Calculations on an In atom (bonded to 6 O; 3.82 Å from the defect) at an O vacancy holding two H (charge 0; as two H on metals; the missing O was bonded to 1 In, 1 Ga and 1 Zn; nearest metals Zn at 2.1 Å, In at 2.1 Å, Zn at 2.7 Å, Ga at 3.0 Å and Ga at 3.1 Å) in non-crystalline InGaZnO4 formed by cooling at 3 kelvin per picosecond with LAK on r²SCAN geometries (remark: such values missed their lab check, which had only other elements; a learned potential made the glass; the sign means little, as η is near 1) yield a nuclear quadrupole interaction constant C_Q(¹¹⁵In) of 178 MHz.